Computed values

With r²SCAN+rVV10, we obtain for monoclinic Re₃RbBr₁₀ [C2/m, no. 12] a hole effective mass at 4° from [10−1] of 7.2 m_e, a hole eff. mass (b direction) of 17 m_e and a hole effective mass at 24° from [101] of 23 m_e.

With r²SCAN, we obtain for orthorhombic TaLu₃O₇ [Pnma, no. 62] a hole eff. mass (b direction) of 1.2 m_e, a c-axis hole effective mass of 3.6 m_e and an effective hole mass parallel to a of 5.1 m_e.

Calculations on C22H12N6NiS4 [P-1] with r²SCAN+rVV10 yield a hole effective mass at 9° from [10−1] of 0.99 m_e and an effective hole mass at 24 degrees from the direction perpendicular to the a–c plane of 4.8 m_e.

Calculations on KYMnS3 [Cmcm] with r²SCAN+rVV10 yield a hole eff. mass (b direction) of 1.9 m_e, a c-axis hole effective mass of 4.3 m_e and an effective hole mass parallel to a of 5.4 m_e.

Calculations on C10H8Cl2Fe [C2/c] with r²SCAN+rVV10 yield an effective mass of holes normal to the (100) plane of 41 m_e and a hole eff. mass (b direction) of 41 m_e.

Calculations on orthorhombic KAlB₄H₁₆ [Fddd, no. 70] with r²SCAN yield an effective hole mass parallel to a of 2.0 m_e, a hole eff. mass (b direction) of 6.8 m_e and a c-axis hole effective mass of 7.1 m_e.

Calculations on tetragonal AlGaBaSe₄ [P4/nbm, no. 125] with r²SCAN+rVV10 yield an ab-plane hole mass of 0.99 m_e and a c-axis hole effective mass of 1.2 m_e.

With r²SCAN, we obtain for orthorhombic OsHgY₂O₈ [Cmmm, no. 65] a c-axis hole effective mass of 0.18 m_e, an effective hole mass parallel to a of 1.5 m_e and a hole eff. mass (b direction) of 13 m_e.

Calculations on trigonal Cu₂YHoO₄ [P-3m1, no. 164] with r²SCAN yield an ab-plane hole mass of 2.6 m_e and a c-axis hole effective mass of 12 m_e.

With r²SCAN+rVV10, we obtain for triclinic V₂ZnO₂F₈ [P-1, no. 2] a hole effective mass along [1−10] of 2.5 m_e, a m_h* (23° from c*) of 11 m_e and a hole effective mass at 10° from [111] of 44 m_e.

Calculations on tetragonal Sr₂Cs₃Br₇ [I4/mmm, no. 139] with r²SCAN+rVV10 yield an ab-plane hole mass of 4.8 m_e and a c-axis hole effective mass of 4.8 m_e.

Calculations on monoclinic ScAgCaS₃ [P2₁/m, no. 11] with r²SCAN yield a hole eff. mass (b direction) of 0.28 m_e, a m_h at 9° to [100] of 1.2 m_e and a m_h* (9° from c*) of 2.6 m_e.

With r²SCAN+U, we obtain for tetragonal FeNaF₆ [P4₂nm, no. 102] an ab-plane hole mass of 9.7 m_e and a c-axis hole effective mass of 22 m_e.

Calculations on orthorhombic AgK₂Sb [Cmcm, no. 63] with r²SCAN+rVV10 yield a c-axis hole effective mass of 1.9 m_e, an effective hole mass parallel to a of 1.9 m_e and a hole eff. mass (b direction) of 2.2 m_e.

With r²SCAN+U, we obtain for Mg14TiVO16 [P4/mmm] a c-axis hole effective mass of 12 m_e.

Calculations on monoclinic Bi₄PaErSr₂ [P2/m, no. 10] with r²SCAN+rVV10 yield a hole eff. mass (b direction) of 0.37 m_e, a hole effective mass at 5° from [101] of 0.42 m_e and a hole effective mass at 3° from [10−1] of 2.4 m_e.

With r²SCAN+rVV10, we obtain for monoclinic UAcK₂Se₄ [P2/m, no. 10] a hole eff. mass (b direction) of 0.31 m_e and a m_h at 2° to [100] of 4.5 m_e.

With r²SCAN, we obtain for orthorhombic CsH₂PO₂ (cesium hypophosphite) [Pnma, no. 62] an effective hole mass parallel to a of 3.4 m_e, a hole eff. mass (b direction) of 11 m_e and a c-axis hole effective mass of 23 m_e.

Calculations on InSnF4 [P-1] with r²SCAN yield a m_h* (6° from b) of 0.72 m_e, a m_h at 7° to [100] of 1.5 m_e and a m_h* (5° from c*) of 7.9 m_e.

With r²SCAN+rVV10, we obtain for orthorhombic Sr₃BaS₄ [Cmmm, no. 65] a c-axis hole effective mass of 0.84 m_e, an effective hole mass parallel to a of 0.90 m_e and a hole eff. mass (b direction) of 1.1 m_e.

Calculations on monoclinic Nb₄Bi₅AgO₁₈ [Cm, no. 8] with r²SCAN yield an effective hole mass parallel to a of 1.8 m_e.

Calculations on orthorhombic HfGeS₄ [Cmc2₁, no. 36] with r²SCAN+rVV10 yield a c-axis hole effective mass of 0.30 m_e, a hole eff. mass (b direction) of 0.90 m_e and an effective hole mass parallel to a of 1.2 m_e.

With r²SCAN+rVV10, we obtain for trigonal InMgTbCl₆ [P-31c, no. 163] an ab-plane hole mass of 1.3 m_e and a c-axis hole effective mass of 0.70 m_e.

Calculations on LaBi3Ti3O12 [Pc] with r²SCAN yield a hole eff. mass (b direction) of 2.7 m_e and a c-axis hole effective mass of 6.2 m_e.